First-principles data

crystal  space group  functional  CIE 1976 lightness  CIE a*  CIELAB yellow-blue coordinate b*  CIE 1976 a,b chroma
Cu5ZrY4  P4/mmm, no. 123  r2SCAN  70  3  6  7
PdNiSc2  P4/mmm, no. 123  r2SCAN  69  4  10  11